1. YAgO2 (P2/m): rMS-RPBEl m_h* (harmonic average over directions) 1.497 m0
2. Sn₄SSe₂Te (Cmmm): PBEsol cell volume per atom 27 Å3/atom
3. PbBe₄SSe₄ (I-4m2), cell parameters taken from CdBe₄SSe₄: DD-r²SCANH calculated E_g 1.2 eV
4. copper titanium sulfide (Cu₂TiS₃) (C2/m): HSE06 calculated minimum direct band gap 1.366 eV
5. BaP₂B₂O₇ (R-3m): HSE06 calculated E_g 5.4 eV
6. intermetallic TiRhSn (P6₃/mmc): OFR2 cell volume per atom 17 Å3/atom
7. strontium copper oxide (Sr₂CuO₃) (Immm), -1.2% biaxial strain parallel to (001): HSE12 lowest optical-branch frequency at the BZ center (negative for an imaginary mode) 118.5 cm^-1
8. intermetallic CaCdCu₄ (F-43m): r2SCAN density of states within about 0.2 eV of the Fermi energy 0.554 states/eV per atom, free-carrier plasma energy averaged over all directions 5.672 eV, orientationally averaged ρλ figure of merit 9.840 10⁻¹⁶ Ω m²